## Ta3Sb4 in C2/m
r2SCAN+rVV10 results
volume: 22 Å3/atom

## KLaSi in #11
DFT (r2SCAN) results
volumetric mass density: 2.69 g/cm^3
E_compound − E_competing phases: 82 meV atom⁻¹
cohesive energy (E_coh): 3.61 eV atom⁻¹
DOS at EF: 0.54 per eV per atom

## Zr3Ti2Mn3 in #193
DFT (r2SCAN) results
volume: 18 Å3/atom

## SrCu2Sn2Bi4 in P2/m
DFT (r2SCAN) results
ΔEf: -0.2 eV atom⁻¹

## (100)-oriented PdTiO4 surface in #65
DFT (r2SCAN) results
surface energy: 1.2 J m⁻²

## SrBeSi5 in #14
DFT (r2SCAN) results
volumetric mass density: 2.99 g/cm^3
cohesive energy (E_coh): 4.28 eV atom⁻¹
DOS at EF: 0.02 per eV per atom

## Mn3CAs in #115
DFT (r2SCAN) results
bulk modulus B: 93 GPa

## Mg3B2N4 in #199
DFT (r2SCAN) results
calculated direct gap Eg^dir: 4.14 eV

## BiRuF7 in #62
r2SCAN+rVV10 results
calculated direct gap Eg^dir: 0.87 eV

## NiPd3S in R-3c, (10-10) surface, no spin
DFT (r2SCAN) results
surface energy: 1.1 J m⁻²

## YFeScCrN4 in #12
DFT (r2SCAN) results
volumetric mass density: 5.65 g/cm^3
E_compound − E_competing phases: 34 meV atom⁻¹
cohesive energy (E_coh): 5.69 eV atom⁻¹

## Au2Ir2Te5 in P-3m1, no spin
r2SCAN+rVV10 results
volumetric mass density: 11.21 g/cm^3
cohesive energy (E_coh): 4.02 eV atom⁻¹
DOS at EF: 0.486 per eV per atom

## Mo9Ge7 in #121, no spin
DFT (r2SCAN) results
volume: 15 Å3/atom

## ZnSnSe2 in Pmn21
r2SCAN+rVV10 results
ΔEf: -0.6 eV atom⁻¹

## (001)-oriented WSi surface in #129
DFT (r2SCAN) results
work function Φ: 4.2 eV

## TiIn2C in #5
DFT (r2SCAN) results
volumetric mass density: 6.57 g/cm^3
cohesive energy (E_coh): 4.74 eV atom⁻¹
DOS at EF: 0.30 per eV per atom

## InGeTe3 in #162
r2SCAN+rVV10 results
net magnetic moment μ: 0.0 μ_B/atom

## BaNi2O3 in #141
r2SCAN+U results
remark: not an altermagnet
current spin polarization along the optimal direction: 0.00 %
largest altermagnetic splitting between spin-up and spin-down bands: 0.00 eV
average altermagnetic spin splitting: 0.000 eV

## Ti4Cu8Al3Sb in #221
DFT (r2SCAN) results
volume: 14 Å3/atom

## Li12MnO7 in Pnma
LDA+U, by the generalised Bloch theorem results
real-space period of the spiral magnetic order using the generalised Bloch theorem: 8 angstrom

## MgZrN2 in #166
r2SCAN+rVV10 results
bulk modulus B: 193 GPa

## TiGeF6 in P213
hybrid DFT (HSE06) results
calculated direct gap Eg^dir: 5.03 eV

## LaMnGa in #129
DFT (r2SCAN) results
modulus of rigidity: 31 GPa
tensile modulus: 77 GPa

## Co8Sn in #148, u: 6.9, j: 0.44, double counting: fixed, bands: r2scan, kelvin: 600
r2SCAN+DMFT at 600 K with U = 6.9 eV, J = 0.44 eV and a fixed double counting, paramagnetic results
DMFT spectral gap in the paramagnetic state: 0.0 eV
maximum persistent local moment μ_loc (one Cartesian component, paramagnetic DMFT): 0.56 μB
largest equal-time local moment along one axis in DMFT: 1.44 μB

## bridgmanite (MgSiO3) in #62
the RPA on formation and cohesion (on r2SCAN's orbitals) results
cohesive energy E_coh from ACFDT-RPA: 5.58 eV atom⁻¹
formation energy in the random phase approximation: -2.94 eV atom⁻¹
expt.: formation enthalpy -3.0206 eV/atom (Mg-perovskite, 298 K)

## MgO in #136
DFT (r2SCAN) results
ΔEf: -2.8 eV atom⁻¹
expt.: MgO (Fm-3m): formation enthalpy -601.6 kJ/mol (298 K, microcrystal)

## rocksaline MgMoN2
DFT (r2SCAN) results
net magnetic moment μ: 0.0 μ_B/atom

## LiMn3 in #225, double counting: fixed, bands: pbesol, kelvin: 600
PBEsol+DMFT at 600 K with a fixed double counting, paramagnetic results
DMFT spectral gap in the paramagnetic state: 0.0 eV
maximum persistent local moment μ_loc (one Cartesian component, paramagnetic DMFT): 3.62 μB
largest equal-time local moment along one axis in DMFT: 3.74 μB

## CuZnGaS3 in I212121
DFT (r2SCAN) results
modulus of rigidity: 38 GPa
tensile modulus: 99 GPa

## Pt4CuSb3 in #166
r2SCAN+rVV10 results
volumetric mass density: 13.37 g/cm^3
E_compound − E_competing phases: 20 meV atom⁻¹
cohesive energy (E_coh): 4.98 eV atom⁻¹
DOS at EF: 0.43 per eV per atom

## BC3N in #160
DFT (r2SCAN) results
bulk modulus B: 140 GPa

## AsTe3 in #230
r2SCAN+rVV10 results
calculated band gap Eg: 0.0 eV